r²SCAN run on a Si dangling bond (backed by two Si and one O) near the interface of HfO2/SiO2 on Si(001), 0.5 Å into the Si from interface 4, the lower (001) face of Si against SiO2, Fermi level at the VBM of Si, against H2 molecules (remark: one site in one model; not checked against measurements) finished: formation energy from the H-passivated site (charge +1) = 1.35 eV, formation energy from the H-passivated site (charge 0) = 1.32 eV, formation energy from the H-passivated site (charge -1) = 2.16 eV
HISS run on a Si dangling bond (backed by three O) near the interface of SiO2 on Si(001) under 1.5% biaxial tension, 3.6 Å into the amorphous SiO2 from interface 2, Fermi level at the VBM of Si, against H2 molecules (remark: one site in one model; not checked against measurements) finished: formation energy from the H-passivated site (charge +1) = 1.86 eV, formation energy from the H-passivated site (charge 0) = 2.03 eV, formation energy from the H-passivated site (charge -1) = 4.19 eV
HISS run on near-interface Si dangling bond with one O and two Si back-bonds at SiO2-covered Si0.75Ge0.25(001) strained to Si, 0.8 Å into the Si0.75Ge0.25 from interface 2, Fermi level at the VBM of Si0.75Ge0.25, against H2 molecules (remark: one site in one model; not checked against measurements) finished: formation energy from the H-passivated site (charge +1) = 0.71 eV, formation energy from the H-passivated site (charge 0) = 1.13 eV, formation energy from the H-passivated site (charge -1) = 2.59 eV